crystal	symmetry	theory	shear modulus G [GPa]	modulus of elasticity in tension [GPa]
TiW7	P4/mmm	DFT (r2SCAN)	134	347
Mn3Fe2Si3	P63/mcm	DFT (r2SCAN)	91	229